Computed values

the reaction Al(N(CH3)2)I* → Al(N(CH3)2)* + I* on Al-terminated Al3Ti(110) | rev-vdW-DF2 | r(Al···I) of the scissile bond in the transition structure: 3.40 angstrom | absolute value of the transition-state imaginary frequency, frozen slab: 37 1/cm | net adsorbate charge at the transition state from Bader analysis: -1.01 e | ΔE_ZPE‡ for the forward reaction: -0.01 eV
AlH2I(ads) → AlH2(ads) + I(ads) on Al-terminated Al3Ta(110) | rev-vdW-DF2 | r(Al···I) of the scissile bond in the transition structure: 3.25 angstrom | absolute value of the transition-state imaginary frequency, frozen slab: 42 1/cm | net adsorbate charge at the transition state from Bader analysis: -0.95 e | ΔE_ZPE‡ for the forward reaction: -0.04 eV